First-principles data

clean (-111) surface of monoclinic HfO₂, ordered monolayer of the thiol C8H18S (R-SH → RS* + H*, R = octyl, H* on a surface anion), 4.58 molecules per nm², 2 per cell by BEEF-vdW on rev-vdW-DF2 geometries (remark: this kind of calculation missed its lab check; such changes were mostly too negative; protons moved, so the layer isn't quite the equation's product) → coating-induced vacuum level shift without band bending -0.66 eV
bare Cu(111), ordered monolayer of the sulfonic acid C18H38O3S (R-SO3H → RSO3* + ½ H2, R = octadecyl), 5.21 molecules per nm², 2 per cell by optB88-vdW on rev-vdW-DF2 geometries (remark: this kind of calculation missed its lab check; such changes were mostly too negative; noisy by about 0.05 eV) → work function shift relative to the uncoated surface -0.54 eV
Si(111), with one H on each top Si atom, ordered monolayer of the alkene C14H25F3 (Si-H* + R-CH=CH2 → Si-CH2CH2R*, R = 12,12,12-trifluorododecyl), 3.91 molecules per nm², 2 per cell by optB88-vdW on rev-vdW-DF2 geometries (remark: this kind of calculation missed its lab check; such changes were mostly too negative) → coating-induced vacuum level shift without band bending 0.37 eV
bare Mo(110) surface, ordered monolayer of the phosphonic acid C12H27O3P (R-PO(OH)2 → RPO3* + H2, R = dodecyl), 4.09 molecules per nm², 2 per cell by r2SCAN+rVV10 on rev-vdW-DF2 geometries (remark: this kind of calculation missed its lab check; such changes were mostly too negative) → work function shift relative to the uncoated surface -1.59 eV
bare α-Al2O3(0001), ordered monolayer of the carboxylic acid C19H38O2 (R-COOH → RCOO* + H*, R = octadecyl, H* on a surface anion), 2.56 molecules per nm², 1 per cell by BEEF-vdW on rev-vdW-DF2 geometries (remark: this kind of calculation missed its lab check; such changes were mostly too negative; a surface atom has sunk, which raises the work function, and another form may be as low) → coating-induced vacuum level shift without band bending 0.88 eV
bare Ru(0001) surface, ordered monolayer of the amine C6H7N (R-NH2 → RNH2*, R = phenyl), 3.17 molecules per nm², 1 per cell by BEEF-vdW on rev-vdW-DF2 geometries (remark: this kind of calculation missed its lab check; such changes were mostly too negative) → work function shift relative to the uncoated surface -1.95 eV
bare Co(0001) surface, ordered monolayer of the alcohol C4H10O (R-OH → RO* + ½ H2, R = butyl), 5.44 molecules per nm², 2 per cell by BEEF-vdW on rev-vdW-DF2 geometries (remark: this kind of calculation missed its lab check; such changes were mostly too negative) → work function shift relative to the uncoated surface -1.85 eV
α-quartz SiO2(0001) with 9.7 geminal silanols per nm², ordered monolayer of the aminosilane C8H21NSi (O-H* + R-SiMe2(NMe2) → O-SiMe2R* + HNMe2, R = butyl), 2.44 molecules per nm², 2 per cell by optB88-vdW on rev-vdW-DF2 geometries (remark: this kind of calculation missed its lab check; such changes were mostly too negative) → coating-induced vacuum level shift without band bending -0.97 eV
bare TiN(100), ordered monolayer of the carboxylic acid C11H5F17O2 (R-COOH → RCOO* + ½ H2, R = 1H,1H,2H,2H-perfluorodecyl), 3.2 molecules per nm², 2 per cell by rev-vdW-DF2 (remark: this kind of calculation missed its lab check; such changes were mostly too negative) → work function shift relative to the uncoated surface 2.03 eV
clean (-111) surface of monoclinic ZrO₂, ordered monolayer of the thiol C8H18S (R-SH → RS* + H*, R = octyl, H* on a surface anion), 4.51 molecules per nm², 2 per cell by r2SCAN+rVV10 on rev-vdW-DF2 geometries (remark: this kind of calculation missed its lab check; such changes were mostly too negative; protons moved, so the layer isn't quite the equation's product) → coating-induced vacuum level shift without band bending -0.51 eV
bare Ni(111) surface, ordered monolayer of the thiol C4H10S (R-SH → RS* + ½ H2, R = butyl), 3.85 molecules per nm², 1 per cell by r2SCAN+rVV10 on rev-vdW-DF2 geometries (remark: this kind of calculation missed its lab check; such changes were mostly too negative) → work function shift relative to the uncoated surface -1.86 eV
bare Ta(110) surface, ordered monolayer of the thiol C8H18S (R-SH → RS* + ½ H2, R = octyl), 4.35 molecules per nm², 1 per cell by optB88-vdW on rev-vdW-DF2 geometries (remark: this kind of calculation missed its lab check; such changes were mostly too negative; noisy by about 0.05 eV) → work function shift relative to the uncoated surface -2.38 eV
pristine anatase TiO₂(101), ordered monolayer of the amine C10H6F17N (R-NH2 → RNH2*, R = 1H,1H,2H,2H-perfluorodecyl), 2.07 molecules per nm², 2 per cell by optB88-vdW on rev-vdW-DF2 geometries (remark: this kind of calculation missed its lab check; such changes were mostly too negative) → coating-induced vacuum level shift without band bending -1.22 eV
bare Au(111) surface, ordered monolayer of the carboxylic acid C13H26O2 (R-COOH → RCOO* + ½ H2, R = dodecyl), 5.49 molecules per nm², 2 per cell by BEEF-vdW on rev-vdW-DF2 geometries (remark: this kind of calculation missed its lab check; such changes were mostly too negative; without the herringbone reconstruction) → work function shift relative to the uncoated surface -0.75 eV
bare W(110) surface, ordered monolayer of the alkyne C14H26 (R-C≡CH → RCC* + ½ H2, R = dodecyl), 3.54 molecules per nm², 1 per cell by rev-vdW-DF2 (remark: this kind of calculation missed its lab check; such changes were mostly too negative) → work function shift relative to the uncoated surface -1.04 eV
bare Cu2O(111), ordered monolayer of the phosphonic acid C11H25O3P (R-PO(OH)2 → RPO3H* + H*, R = undecyl, H* on a surface anion), 4.84 molecules per nm², 3 per cell by BEEF-vdW on rev-vdW-DF2 geometries (remark: this kind of calculation missed its lab check; such changes were mostly too negative; a non-stoichiometric surface may be more stable; not every molecule is bonded to the surface; protons moved, so the layer isn't quite the equation's product; includes a rearrangement of the surface) → coating-induced vacuum level shift without band bending -0.90 eV
clean (001) surface of monoclinic WO₃, ordered monolayer of the thiol C6H5F9S (R-SH → RS* + H*, R = 1H,1H,2H,2H-perfluorohexyl, H* on a surface anion), 1.84 molecules per nm², 1 per cell by rev-vdW-DF2 (remark: this kind of calculation missed its lab check; such changes were mostly too negative; protons moved, so the layer isn't quite the equation's product) → coating-induced vacuum level shift without band bending -0.46 eV
bare rutile SnO2(110), ordered monolayer of the thiol C8H18S (R-SH → RS* + H*, R = octyl, H* on a surface anion), 4.66 molecules per nm², 2 per cell by optB88-vdW on rev-vdW-DF2 geometries (remark: this kind of calculation missed its lab check; sensitive to the slab's thickness; such changes were mostly too negative; the slab's gap closes, so charge may pass between its sides) → coating-induced vacuum level shift without band bending -2.63 eV
β-Si₃N₄(0001) surface with 6.0 OH/nm² and 6.0 NH/nm², ordered monolayer of the silanetriol C12H12O3Si (O-H* + R-Si(OH)3 → O-Si(OH)2R* + H2O, R = biphenyl-4-yl), 2 molecules per nm², 1 per cell by BEEF-vdW on rev-vdW-DF2 geometries (remark: this kind of calculation missed its lab check; such changes were mostly too negative; the silanes aren't cross-linked) → coating-induced vacuum level shift without band bending -1.52 eV
bare Ag(111), ordered monolayer of the thiol C2H6S (R-SH → RS* + ½ H2, R = ethyl), 3.97 molecules per nm², 2 per cell by rev-vdW-DF2 (remark: this kind of calculation missed its lab check; without the metal adatoms that real thiolates bind; such changes were mostly too negative) → work function shift relative to the uncoated surface -0.61 eV